First-principles data

With BLYP, we obtain for the (11-20) surface plane of NiSnSb2 in P3m1 (8.2 Å thick) an E_surf of 0.1 J/m². With r2SCAN+SOC, we obtain for Ti5Ru4Rh in P4/mmm (remark: doubtful: it includes the strain energy of another functional's geometry) a formation enthalpy of -0.8 eV atom⁻¹. With rSCAN, we obtain for CuAl2AsSe2 in F222 a calculated E_gap of 1.1 eV. With WC, we obtain for Hf2TiRu4Al in Pmmm a density of states within about 0.4 eV of the Fermi energy of 0.375 states/eV per atom. Calculations on a (010) film of MoPt5 (about 12 Å thick, with Au for the outermost Pt) with LDA yield a density of states within about 0.2 eV of the Fermi energy of 0.716 states/eV per atom. Calculations on a two-dimensional (2D) nanosheet of Bi2Sb2STe5 in P2/m (layer count 1) with PET-OMat-S+D3(BJ) (machine-learned potential) yield a formation enthalpy of -0.1 eV atom⁻¹. With r²SCAN, we obtain for V_Al^{0} in In3Al2N5 in Imm2 (30-site supercell, all Δμ = 0 relative to the elemental phases) a formation energy E_f of 9.0 eV. With HSE06, we obtain for the (0001) surface of BeO in P63/m (5.5 Å film) an ionization potential (IP) of 8.6 eV. With HSE06, we obtain for V_Sb^{0} (site 3 of 4) in Ga5Al2Sb7 in P1 (supercell of 28 atoms) a calculated energy of the lowest unoccupied state relative to the highest occupied state of 0.000 eV. With r²SCAN, we obtain for Sn_Ge in BaMg2AgGe in I4mm (on 1 of 5 sublattice sites) a density of states within about 0.4 eV of the Fermi energy of 0.424 states/eV per atom. Calculations on Si substituting for Al (site 6 of 6) in GaAl6P2As5 in R3m (1 in 18) with HSE06 (remark: doubtful: the k-mesh, or the interpolation on it, may be too coarse) yield a calculated widest gap in the density of states around EF of 1.597 eV, a total magnetic moment per cell of 1 μ_B and a largest local spin magnetic moment μ_spin of 0.093 μ_B. Calculations on Fe4CoGa2 in R-3m with GGA-PBEsol (remark: without LO-TO splitting) yield a highest-frequency Γ mode without LO–TO splitting of 281 cm⁻¹.